Compound & Space group & System & Theory & Result \\
\hline
Ba2ZnSe3 & #62 & - & HSE & calculated minimum direct energy gap 2.61 eV \\
YNiC2 & Amm2 & - & r²SCAN & formation energy per atom -0.4 eV/atom \\
Cu2HfTe3 & C2/m & temperature: 300 & Boltzmann equation in r2SCAN+rVV10 & mean κ_lat at T = 300 K obtained by solving the phonon Boltzmann equation with r2SCAN force constants 2.80 W/(m K); r2SCAN BTE phonon thermal conductivity κ_ph in the direction of poorest heat conduction at 300 K 1.90 W/(m K); κ_ph anisotropy ratio (max/min, 300 K, r2SCAN-BTE) 2.08; average relative linewidth ⟨Γ/ω⟩ at 300 K from the r2SCAN phonon Boltzmann equation 2.09 %; relative coherence contribution to the lattice thermal conductivity at 300 K (BTE, r2SCAN) 3.38 % \\
Mg2Ti5N7 & #12 & - & r2SCAN, for the best-conducting or the mean polarisation & first plasmon energy E_p (best-conducting or mean polarisation) 1.86 eV \\